{"formula": "MgZnO2", "sg": "R3m", "case": "uniaxial strain ∥ [11-20]: -1.5%", "xc": "PET-OMat-S+D3(BJ) (machine-learned potential)", "strain-induced change in total energy [meV per atom]": 1.039, "uniaxial stress (tension positive) [GPa]": -1.897}
{"formula": "AlInGa2As3Sb", "sg": "Amm2", "case": "biaxial ε∥ = +1.5%, (001) plane", "xc": "PET-MAD-S 1.6 (machine-learned potential)", "strain-induced change in total energy [meV per atom]": 3.078, "half-trace of the in-plane stress tensor (compression negative) [GPa]": 1.265}
{"formula": "AgNCO", "sg": "Cmcm", "case": "biaxial ε∥ = -2%, (100) plane", "xc": "MACE-MPA-0+D3(BJ) (machine-learned potential)", "strain-induced change in total energy [meV per atom]": 2.878, "half-trace of the in-plane stress tensor (compression negative) [GPa]": -1.484}
{"formula": "Ba2ZnSeO6", "sg": "Fm-3m", "case": "+2.4% biaxial strain in the (001) plane", "xc": "r²SCAN", "strain-induced change in total energy [meV per atom]": 3.228, "half-trace of the in-plane stress tensor (compression negative) [GPa]": 1.657}